Computed values

HfGa7 (Fm-3m, cubic) by DFT (r2SCAN) -> plasma frequency 6.79 eV, rms Fermi velocity 9.55 ×10⁵ m/s, resistivity times mean free path 11.3 ×10⁻¹⁶ Ω m²
SmFe3(BO3)4 (R32) by r2SCAN+U -> nearest neighbours (B–O) 1.37 Å, nearest neighbours (Fe–O) 1.97 Å, nearest neighbours (Sm–O) 2.38 Å
Ba2ZnBiAs (P21/m) by r2SCAN+rVV10 -> hole mass (along b) 0.069 m_e, hole mass (at 7° from c) 0.52 m_e, hole mass (at 7° from the normal to the bc plane) 1.4 m_e
Ta3SnC2 (P6_3/mmc, hexagonal), 119Sn Mössbauer spectrum by DFT (r2SCAN) -> isomer shift against CaSnO3 or SnO2 (Sn) 1.93 mm/s, quadrupole splitting (Sn) 1.92 mm/s, field gradient Vzz (Sn) -23.2 ×10²¹ V/m², field gradient's asymmetry (Sn) 0.00